[r2SCAN] amorphous MgAl2O4 with one added Cu atom, total cell charge +1, mean over cells of the lowest-energy site (remark: a learned potential made the glass): Cu Bader charge = 0.63 e, net spin magnetization = 0 μB
[r²SCAN + T-matrix and Boltzmann transport] AlN (aluminum nitride), nitrogen-site boron, q = +4, B relaxed off-site to a vacancy–interstitial-like geometry, no electron–phonon scattering, defect density 1e20 cm⁻³, isotropic average (remark: this method missed its lab check on dopants that give free carriers; the defect's scattering is probably a little low): κ_L at 200 K = 163 W/mK, κ_L at 400 K = 88.1 W/mK, κ_L at 600 K = 65.2 W/mK
[TASK on r²SCAN geometries] diamond-cubic Ge (Fd-3m) with 3.12% of its atoms replaced by Tl (1.4×10²¹ cm⁻³), periodic dopants in the neutral charge state, undoped r2SCAN lattice vectors, spin-orbit effects omitted, bottom of the conduction band taken at L (remark: the same calculation in HSE06 missed its lab check): blue shift of the absorption edge of the undoped host at the same hole concentration in jellium = 0.988 eV, hole optical effective mass (undoped host, same hole concentration, jellium background) = 0.299 m0, ħω_p (unscreened, undoped host with jellium background, equal hole density) = 2.51 eV
[RPBE ΔSCF on r²SCAN+rVV10 geometries] bare RuO2(110), surface O atom (bonded to 3 Ru; 3.2 Å below the surface's top heavy atom; one of 6 alike): Fermi-referenced O 1s XPS binding energy calibrated to a single measured peak = 530.33 eV, O 1s binding energy shift relative to the substrate peak = 0.79 eV